First-principles data

[DFT (PBEsol)] In2Ga2N3Sb (R3m, No. 160): elastic stiffness coefficient c33 = 162.0 GPa, elastic stiffness coefficient c44 = 22.14 GPa, VRH Poisson's ratio = 0.367, polycrystalline P-wave velocity = 4.510 km/s, isotropic aggregate V_S = 2.066 km/s, Debye characteristic temperature from elastic data = 269.3 K